Simulation summary

Cd1 S2 Sn2 Te1 (space group #63)
functional: r2SCAN
mass per unit volume: 5.611 g/cc
average distance from each atom to its closest neighbor: 2.647 angstrom
cell length a: 6.078 angstrom
b lattice parameter: 17.40 angstrom
unit cell dimension c: 6.063 angstrom
mean interatomic distance between sulfur and its 6 nearest neighbouring atoms: 2.957 angstrom

As1 P2 Sb3 (space group #8)
functional: r2SCAN-L
remark: doubtful: it includes the strain energy of another functional's geometry
enthalpy of formation: 0.06 eV atom⁻¹

(101)-oriented Al4 Cu1 Mo1 surface (space group #123), 6.7 Å slab
functional: PBEsol
remark: doubtful: the cells may differ in a second way, such as a distortion that only some of them made, so their differences needn't come from the stated change
density of states N(E) averaged over approximately EF ± 0.2 eV: 0.526 states/eV per atom

Pt1 Y3 Zn2 (space group #164), neutral H interstitial (H_{i}), 36-site supercell
functional: HSE06
density of states N(E) averaged over approximately EF ± 0.4 eV: 0.456 states/eV per atom